Relaxed structures from a DFT study of Si on In's site at the perfect screw dislocation in InP (F-43m)

They can include metastable forms and reference structures, such as a clean host or a free molecule. Learned potentials proposed many of the starting structures, and made any amorphous part.

The defect in the dipole's cell (In287P288Si, charge +1), relaxed in r2SCAN:
576
Lattice="22.1075 -20.4519 2.0873 21.4886 20.4519 -2.0897 0 0 16.707" pbc="T T T"
In 31.323 10.636 -1.016
P 14.397 9.724 -0.799
P 28.903 9.825 -0.782
In 14.39 7.166 -0.706
P 26.492 6.435 -0.594
P 21.647 9.806 -0.569
In 16.805 10.589 -0.64
In 24.056 10.679 -0.609
P 16.805 13.146 -0.61
In 26.463 14.106 -0.634
P 19.25 6.377 -0.543
In 21.655 7.25 -0.52
P 24.05 13.236 -0.539
In 19.21 14.021 -0.513
In 19.279 3.824 -0.381
P 19.188 16.575 -0.35
In 21.587 17.462 -0.325
In 17.104 0.406 -0.043
In 42.375 0.418 0.027
P 21.494 20.007 -0.022
In 6.021 0.496 0.108
In 31.234 0.554 0.244
P 26.743 -3.806 0.407
In 14.701 -3.076 0.414
P 5.917 3.036 0.417
In 29.153 -2.949 0.502
In 37.427 3.747 0.454
P 35.024 2.805 0.631
P 12.35 -4.051 0.739
In 8.326 3.848 0.679
In 12.287 -6.569 0.821
P 8.328 6.417 0.784
P 31.63 -7.218 0.853
In 32.554 7.216 0.927
P 10.748 9.78 1.017
P 32.551 9.775 1.036
In 10.746 7.212 1.131
P 9.84 -7.258 1.187
In 34.029 -6.383 1.225
In 13.17 10.591 1.249
P 33.999 -3.784 1.308
P 30.128 6.449 1.289
In 27.694 10.694 1.331
P 13.231 2.89 1.379
In 30.119 3.915 1.37
P 15.614 6.34 1.42
P 27.698 13.257 1.417
P 11.152 -0.615 1.522
In 18.024 7.203 1.529
In 25.276 7.286 1.498
P 18.018 9.761 1.466
P 25.278 9.841 1.468
In 20.426 10.633 1.521
In 15.585 13.995 1.464
P 4.944 -3.787 1.645
In 36.439 -3.041 1.63
In 7.342 -2.878 1.566
P 27.726 3.039 1.642
In 15.627 3.781 1.583
P 22.872 6.407 1.576
P 20.417 13.189 1.576
In 22.824 14.063 1.57
P 20.494 2.966 1.739
In 22.889 3.853 1.732
P 22.79 16.616 1.746
P 36.254 -0.495 1.979
In 13.461 0.381 2.004
In 27.739 0.497 1.988
P 18.209 -0.467 2.114
P 25.38 -0.407 2.089
In 20.6 0.422 2.064
In 38.696 0.382 2.091
In 2.385 0.455 2.085
P 7.237 -0.357 2.174
P 20.807 -17.486 2.406
In 23.209 -16.599 2.414
P 23.112 -3.831 2.394
In 18.284 -3.017 2.387
In 25.512 -2.947 2.448
P 15.886 -3.897 2.528
P 38.651 2.92 2.511
In 4.719 3.877 2.523
P 23.181 -14.044 2.566
In 18.329 -13.261 2.609
In 25.588 -13.175 2.646
In 20.735 -9.824 2.616
P 20.731 -7.265 2.56
In 23.137 -6.387 2.569
P 15.915 -14.144 2.714
P 18.326 -10.702 2.67
P 25.587 -10.613 2.672
P 27.999 -7.178 2.719
In 15.894 -6.453 2.667
P 30.443 -3.767 2.689
In 11.039 -3.022 2.698
In 27.994 -9.741 2.815
P 9.553 3.124 2.84
In 33.778 3.696 2.82
In 13.485 -9.866 2.888
P 13.49 -7.311 2.924
In 30.42 -6.348 2.901
P 33.751 6.273 2.956
In 9.485 0.588 3.089
In 31.33 10.664 3.158
P 35.283 -7.3 3.295
In 8.628 -6.335 3.319
Si 31.229 0.6 3.268
P 11.983 6.349 3.271
P 31.327 2.876 3.433
In 11.988 3.775 3.393
In 28.901 7.285 3.4
P 14.38 9.768 3.383
P 28.91 9.84 3.399
P 8.665 -3.761 3.517
In 32.801 -3.006 3.451
In 14.392 7.202 3.476
In 16.797 10.606 3.539
In 26.461 14.094 3.535
P 19.242 6.357 3.635
P 26.491 6.443 3.583
P 21.645 9.795 3.608
In 24.053 10.669 3.569
P 16.789 13.166 3.569
P 24.051 13.225 3.636
P 37.683 -3.9 3.69
P 16.853 2.919 3.72
In 26.499 3.894 3.717
In 21.646 7.239 3.656
In 19.199 14.032 3.668
In 3.704 -2.951 3.78
In 40.083 -3.021 3.834
P 24.111 3.006 3.835
In 19.259 3.801 3.799
P 19.165 16.588 3.835
In 21.568 17.471 3.859
P 29.211 -0.254 4.02
P 39.991 -0.473 4.115
In 16.898 0.382 4.137
P 3.533 -0.417 4.165
P 21.821 -0.442 4.165
In 35.213 0.415 4.188
In 42.386 0.419 4.166
In 5.907 0.455 4.25
In 24.194 0.463 4.152
P 21.456 20.017 4.167
P 14.46 -0.489 4.25
P 24.425 -17.451 4.483
In 19.575 -16.648 4.518
P 19.502 -3.876 4.483
In 21.899 -2.989 4.462
In 19.517 -6.432 4.645
P 26.784 -3.736 4.581
In 14.635 -3.035 4.588
P 32.811 -0.518 4.56
P 5.943 3.019 4.596
In 37.428 3.781 4.648
P 19.553 -14.09 4.68
P 26.802 -14.018 4.739
In 21.963 -13.207 4.66
P 21.961 -10.646 4.705
In 24.372 -9.766 4.746
P 17.113 -7.314 4.739
P 24.377 -7.2 4.675
In 29.198 -2.855 4.669
In 14.689 -13.317 4.839
In 17.109 -9.872 4.772
In 26.788 -6.315 4.774
In 29.21 -13.168 4.926
P 14.702 -10.758 4.929
P 29.209 -10.609 4.918
P 12.195 -3.782 4.888
P 35.018 2.902 4.864
In 8.326 3.965 4.901
P 31.634 -7.24 5.033
In 12.232 -6.375 4.989
P 8.316 6.499 4.974
In 32.541 7.2 5.091
In 31.63 -9.804 5.151
P 10.75 9.798 5.196
P 32.545 9.763 5.198
In 10.754 7.232 5.305
P 9.834 -7.222 5.367
In 34.072 -6.519 5.378
P 34.119 -3.983 5.433
P 30.136 6.365 5.432
In 13.165 10.618 5.456
In 27.682 10.697 5.504
P 13.214 2.827 5.591
In 30.118 3.799 5.583
P 15.608 6.317 5.589
P 18.017 9.756 5.635
P 25.273 9.833 5.647
P 27.68 13.251 5.598
In 7.367 -2.925 5.716
In 18.017 7.195 5.704
In 25.271 7.277 5.679
In 20.427 10.631 5.695
P 20.423 13.19 5.745
In 15.576 14.001 5.656
In 22.831 14.068 5.741
P 4.954 -3.804 5.814
In 36.492 -3.069 5.792
P 27.701 3.04 5.82
In 15.613 3.751 5.769
P 22.867 6.407 5.753
P 20.496 2.965 5.911
In 22.891 3.855 5.906
P 22.806 16.623 5.911
In 9.462 0.551 6.042
P 36.509 -0.527 6.147
In 27.872 0.519 6.141
P 18.2 -0.48 6.208
P 25.468 -0.391 6.23
In 20.582 0.418 6.2
P 7.122 -0.418 6.301
In 38.863 0.394 6.258
In 2.366 0.454 6.298
In 13.358 0.344 6.437
In 18.269 -3.025 6.543
P 20.803 -17.489 6.577
In 23.205 -16.605 6.584
P 23.129 -3.822 6.576
In 25.529 -2.931 6.635
P 23.182 -14.049 6.739
P 20.738 -7.257 6.742
In 23.146 -6.38 6.748
P 15.874 -3.913 6.657
P 38.677 2.922 6.678
In 4.713 3.876 6.673
In 18.335 -13.247 6.785
In 25.589 -13.174 6.821
P 25.584 -10.615 6.846
In 20.741 -9.815 6.794
In 15.889 -6.467 6.824
P 15.923 -14.117 6.906
P 18.331 -10.69 6.853
P 27.99 -7.195 6.89
P 30.414 -3.783 6.852
P 32.872 -0.536 6.874
In 13.478 -9.874 7.02
In 27.995 -9.759 6.983
P 13.476 -7.316 7.017
P 9.543 2.987 6.969
In 30.403 -6.352 7.065
In 11.044 -3.13 7.13
In 33.732 3.804 7.057
P 33.767 6.361 7.143
In 31.322 10.636 7.332
In 32.829 -3.06 7.402
P 11.969 6.343 7.441
P 35.262 -7.267 7.535
In 8.607 -6.355 7.51
In 11.94 3.775 7.543
In 28.902 7.271 7.531
P 14.394 9.733 7.546
P 11.153 -0.614 7.613
In 14.389 7.173 7.645
P 28.902 9.825 7.555
P 8.615 -3.797 7.731
P 31.343 3.002 7.657
In 16.803 10.595 7.712
In 24.058 10.678 7.746
P 16.8 13.153 7.74
In 26.464 14.104 7.719
P 19.252 6.376 7.812
P 26.494 6.426 7.755
In 21.657 7.249 7.838
P 21.65 9.805 7.786
P 24.052 13.235 7.816
In 19.207 14.024 7.84
P 37.656 -3.895 7.907
In 3.721 -2.939 7.947
P 16.887 2.934 7.901
In 26.499 3.876 7.925
In 40.059 -3.021 8.029
P 24.104 3 8.011
In 19.282 3.823 7.974
P 19.183 16.578 8
In 21.584 17.462 8.026
In 35.113 0.373 8.117
P 3.621 -0.4 8.339
P 21.791 -0.434 8.322
P 28.935 -0.408 8.3
In 17.105 0.405 8.31
In 24.188 0.454 8.278
P 21.489 20.008 8.323
P 14.775 -0.535 8.402
P 39.965 -0.477 8.362
In 42.357 0.417 8.376
In 6.022 0.497 8.461
In 21.883 -2.981 8.629
In 31.267 0.568 8.574
P 24.416 -17.448 8.661
In 19.588 -16.636 8.694
P 19.483 -3.863 8.653
In 21.967 -13.21 8.833
In 19.51 -6.42 8.819
P 26.755 -3.799 8.766
In 14.701 -3.076 8.766
P 5.917 3.036 8.77
In 37.414 3.753 8.804
P 19.558 -14.084 8.854
P 26.804 -14.016 8.916
P 21.959 -10.654 8.881
In 24.367 -9.782 8.925
P 17.101 -7.29 8.917
P 24.362 -7.224 8.854
In 29.162 -2.922 8.871
In 14.7 -13.255 9.022
In 17.107 -9.849 8.95
In 26.77 -6.356 8.953
P 35.007 2.839 8.994
In 8.326 3.849 9.032
In 29.206 -13.144 9.134
P 14.69 -10.693 9.107
P 29.213 -10.586 9.106
P 12.35 -4.05 9.091
P 8.328 6.417 9.136
P 31.629 -7.207 9.208
In 12.286 -6.569 9.172
In 31.639 -9.78 9.332
In 32.554 7.238 9.285
P 10.747 9.781 9.368
P 32.553 9.795 9.388
P 9.84 -7.257 9.537
In 10.745 7.213 9.483
In 34.019 -6.337 9.569
P 30.116 6.504 9.623
In 13.169 10.598 9.592
P 33.971 -3.729 9.657
P 13.232 2.89 9.732
In 30.114 3.979 9.715
In 27.7 10.687 9.68
P 15.614 6.342 9.769
P 18.018 9.763 9.816
P 25.283 9.837 9.821
P 27.701 13.252 9.768
In 15.578 14.006 9.812
In 7.343 -2.879 9.919
P 11.154 -0.615 9.876
In 15.627 3.782 9.935
P 22.879 6.403 9.93
In 18.024 7.204 9.883
In 25.285 7.281 9.851
In 20.426 10.633 9.875
P 20.416 13.19 9.927
In 22.823 14.064 9.922
P 4.945 -3.788 9.999
In 36.42 -3.016 9.978
P 27.739 3.021 9.998
P 20.499 2.965 10.093
In 22.896 3.848 10.09
P 22.789 16.617 10.098
P 36.218 -0.471 10.314
In 27.695 0.462 10.342
P 25.333 -0.42 10.421
In 13.463 0.381 10.358
In 20.608 0.421 10.414
In 38.671 0.388 10.438
In 2.381 0.454 10.435
P 18.215 -0.465 10.465
P 7.237 -0.358 10.527
P 23.1 -3.839 10.744
In 18.286 -3.015 10.738
P 20.801 -17.488 10.758
In 23.205 -16.601 10.767
In 25.498 -2.956 10.8
P 23.179 -14.046 10.918
P 20.726 -7.268 10.912
In 23.131 -6.393 10.921
P 15.888 -3.893 10.88
P 38.645 2.924 10.859
In 4.717 3.875 10.876
In 18.331 -13.26 10.96
In 25.587 -13.178 10.998
P 18.326 -10.701 11.022
P 25.587 -10.616 11.025
In 20.735 -9.826 10.968
In 15.896 -6.447 11.019
P 15.918 -14.136 11.067
P 28.002 -7.18 11.075
P 30.458 -3.755 11.062
In 11.04 -3.022 11.051
In 13.489 -9.854 11.242
In 27.995 -9.742 11.167
P 9.553 3.124 11.193
In 33.786 3.778 11.197
P 13.492 -7.301 11.276
In 30.422 -6.334 11.258
P 33.785 6.342 11.312
In 9.486 0.587 11.442
In 31.276 0.595 11.541
In 31.333 10.671 11.516
P 35.277 -7.292 11.631
P 11.982 6.348 11.622
In 8.63 -6.336 11.671
In 11.988 3.775 11.745
P 14.378 9.768 11.728
P 31.352 3.127 11.769
In 14.391 7.202 11.825
In 28.906 7.293 11.76
P 28.912 9.849 11.756
P 8.666 -3.762 11.869
In 32.826 -3.006 11.874
P 26.499 6.439 11.938
In 16.795 10.608 11.888
In 24.056 10.668 11.921
P 16.786 13.169 11.915
In 26.464 14.089 11.888
P 37.675 -3.888 12.033
P 19.244 6.357 11.987
In 21.65 7.237 12.009
P 21.647 9.794 11.96
P 24.051 13.224 11.988
In 19.197 14.034 12.019
In 3.704 -2.954 12.133
P 16.855 2.921 12.073
In 26.518 3.887 12.07
In 40.078 -3.015 12.183
P 24.123 3.004 12.194
In 19.262 3.8 12.153
P 19.165 16.591 12.182
In 21.568 17.472 12.21
P 29.028 -0.364 12.412
P 39.991 -0.466 12.454
P 3.532 -0.419 12.516
P 21.82 -0.442 12.521
In 16.905 0.383 12.491
In 42.387 0.42 12.512
In 24.195 0.46 12.507
P 21.457 20.019 12.516
P 14.466 -0.487 12.604
In 35.241 0.384 12.58
In 5.905 0.453 12.602
P 24.423 -17.453 12.835
P 19.5 -3.873 12.836
In 21.896 -2.989 12.814
In 19.57 -16.65 12.869
P 26.735 -3.789 12.935
In 14.638 -3.032 12.942
P 5.941 3.017 12.949
P 19.55 -14.093 13.033
In 21.959 -13.214 13.013
P 24.356 -7.222 13.028
In 19.52 -6.427 12.998
In 29.13 -2.889 13.013
In 37.432 3.781 13.001
P 26.799 -14.022 13.092
P 21.953 -10.655 13.058
In 17.121 -9.857 13.125
In 24.363 -9.783 13.1
P 17.117 -7.302 13.092
In 26.764 -6.35 13.128
P 32.933 -0.602 13.12
In 14.715 -13.28 13.192
P 12.197 -3.778 13.242
P 35.031 2.891 13.206
In 29.208 -13.172 13.279
P 14.716 -10.728 13.284
P 29.206 -10.615 13.271
In 12.234 -6.371 13.344
In 8.325 3.962 13.255
P 8.314 6.496 13.328
P 31.634 -7.25 13.387
In 32.549 7.213 13.449
In 31.627 -9.811 13.504
P 10.75 9.791 13.549
P 32.55 9.775 13.558
P 9.836 -7.216 13.723
In 34.082 -6.566 13.741
In 10.752 7.226 13.659
P 34.147 -4.044 13.815
P 30.137 6.405 13.815
In 13.171 10.594 13.814
P 13.213 2.827 13.944
In 30.13 3.841 13.936
P 15.606 6.318 13.941
In 27.685 10.693 13.866
In 25.275 7.279 14.029
P 18.016 9.757 13.984
P 25.274 9.834 14
In 20.426 10.631 14.046
P 27.681 13.248 13.955
In 15.582 13.989 14.012
In 7.367 -2.927 14.069
In 15.612 3.751 14.121
P 22.871 6.406 14.107
In 18.016 7.195 14.054
P 20.422 13.191 14.095
In 22.831 14.068 14.093
P 4.954 -3.808 14.167
In 36.501 -3.079 14.154
P 27.722 3.04 14.18
P 20.499 2.965 14.266
In 22.895 3.853 14.259
P 22.805 16.624 14.263
In 9.461 0.549 14.395
P 36.576 -0.538 14.514
In 27.836 0.506 14.482
P 18.206 -0.478 14.566
P 25.442 -0.397 14.61
In 20.589 0.419 14.561
In 38.908 0.402 14.617
In 2.367 0.453 14.649
P 7.121 -0.419 14.653
In 13.358 0.344 14.79
P 20.802 -17.489 14.928
In 23.204 -16.607 14.937
P 23.114 -3.827 14.932
In 18.271 -3.023 14.899
P 15.876 -3.909 15.013
In 25.513 -2.94 14.984
P 38.687 2.926 15.031
In 4.713 3.875 15.027
P 23.18 -14.051 15.093
In 18.339 -13.246 15.14
In 20.74 -9.817 15.149
P 20.733 -7.259 15.097
In 23.139 -6.385 15.102
In 25.588 -13.179 15.176
P 18.332 -10.689 15.207
P 25.58 -10.621 15.2
P 27.985 -7.209 15.243
In 15.892 -6.464 15.179
P 30.406 -3.802 15.195
P 15.929 -14.115 15.259
In 27.992 -9.769 15.338
P 9.541 2.985 15.323
In 13.483 -9.866 15.377
P 13.479 -7.309 15.373
In 30.398 -6.365 15.416
P 32.962 -0.628 15.387
In 33.763 3.778 15.394
In 11.044 -3.13 15.485
P 33.769 6.34 15.494
In 32.838 -3.157 15.784
P 11.968 6.34 15.795
P 35.275 -7.299 15.898
In 8.608 -6.355 15.866
In 11.939 3.773 15.897
In 28.904 7.271 15.913
P 11.153 -0.614 15.966
P 31.366 2.975 16.021
P 8.615 -3.797 16.085
P 37.671 -3.907 16.264
In 3.721 -2.94 16.299
P 16.885 2.934 16.254
In 26.498 3.887 16.262
In 40.069 -3.024 16.384
P 24.107 3.001 16.368
In 35.192 0.33 16.49
P 39.99 -0.48 16.725
P 3.62 -0.401 16.692
P 21.795 -0.433 16.69
P 28.932 -0.429 16.665
In 24.191 0.456 16.657
P 14.773 -0.535 16.756
P 24.415 -17.449 17.014
In 19.596 -16.632 17.049
P 19.482 -3.864 17.01
In 21.883 -2.981 16.988
P 19.561 -14.081 17.21
In 21.968 -13.209 17.189
P 21.958 -10.653 17.236
P 24.358 -7.226 17.207
In 19.509 -6.421 17.175
P 26.803 -14.018 17.271
In 17.107 -9.851 17.304
In 24.366 -9.784 17.278
P 17.101 -7.292 17.272
In 26.765 -6.362 17.301
In 14.7 -13.262 17.372
In 29.206 -13.148 17.489
P 14.689 -10.699 17.461
P 29.211 -10.591 17.462
In 31.638 -9.79 17.686
